Simulation summary

- AlNiCa(010) slab [Pbcm, #57], 7.5-Å-thick slab: r2SCAN computed electronic band gap 0.00 eV
- AlKS₂(001) slab [C2/c, #15], 10.1-Å-thick slab: PBEsol computed lowest direct band-gap energy E_dir 3.128 eV
- NiRhMo₂(110) slab [Pmmm, #47], 8.8-Å-thick slab: PET-OMat-S (machine-learned potential) γ_surf 2.22 J/m^2
- CrVO4-type PVO4 [Cmcm], neutral P-on-V antisite, 36-atom cell, from the pure elements: PBEsol (remark: not the ground state) energy of formation 4.26 eV
- Ni₂ScP₂(100) slab [I4/mmm, #139], 5.6-Å-thick slab: r2SCAN mean distance to the closest neighbouring atom 2.289 Å, distance between the top and bottom atomic planes of the slab 4.019 Å, shortest interatomic distance 2.160 Å
- Ga₃Al₂N₃As₂ [C2, #5]: r2SCAN volume 14.9 Å³/atom
- Cu3Au-type Ir₃V, point defect As_Ir, doped with 16.7% arsenic: r2SCAN+SOC DOS within ~0.4 eV of E_F 0.668 states/eV per atom, total spin moment per cell 1.806 μB, maximum site-projected spin moment 0.993 μB, largest single-atom μ_orb (magnitude) 0.030 μB
- Ti5AlSb2 [I4/mcm], (101) surface, 11.5 Å film: PBEsol electron work function 3.91 eV
- Nb₄Ta₂As₃P₃ [Cm, #8], point defect Mo_Nb (site 1 of 4), substitution level 1/12: HSE06 energy of substitution 1.07 eV
- NbZr₃S₈ [R-3m, #166], point defect V_S[0] (next to 1 Nb and 2 Zr), periodic cell with 24 atoms: r2SCAN+rVV10 (remark: doubtful: the cell, or its vacuum, may be too small for this result) DOS within ~0.4 eV of E_F 0.399 states/eV per atom
- AlZr₄C₃ [P6₃/mmc, #194], point defect V_C[0] (site 2 of 2), 48-atom supercell, elemental reference states: r2SCAN energy of formation 2.73 eV
- AuKS₃ [C2/c, #15]: PBEsol effective mass of electrons 0.87 m₀